pristine RuAl(110), O atom (bonded to Al and 2 Ru of the surface) of reacted RuO4 (split into O2Ru (on Al and Ru) and 2 × O (on Al and Ru)), areal coverage of 1.00 per square nanometer | PBEsol ΔSCF on r²SCAN+rVV10 geometries (remark: not checked against measurements; other products may be lower) | core-level O 1s binding-energy shift (relative to O bonded to Ru in gaseous RuO4, after adding the adsorbate-free surface's work function): -4.51 eV
the gas-phase reaction CH2CHCCH → CHCCCH + H2 | CCSD(T)//PBE0-D3(BJ) (remark: not checked against measurements) | reaction enthalpy at 298 K: 171.5 kJ/mol